When CuAu-ordered GaAlN2 is calculated with SCAN, the average volume per atom is 11 Å³/atom.

When zinc blende carborundum (uniaxial strain ∥ [001]: +2%) is calculated with Tersoff (force field), the energy difference ΔE with respect to the unstrained lattice is 3.933 meV per atom and the stress along the uniaxial loading direction (positive for tension) is 6.143 GPa.

We ran DFT (PBEsol) on half-Heusler TiPdSn and found that its electron effective mass m* is 0.86 m₀.

When NaNCO (space group No. 160) (+2% biaxial strain in (11-20), no Poisson relaxation) is calculated with DFT (r2SCAN), the energy difference ΔE with respect to the unstrained lattice is 2.795 meV per atom and the mean in-plane stress (negative in compression) is 1.767 GPa.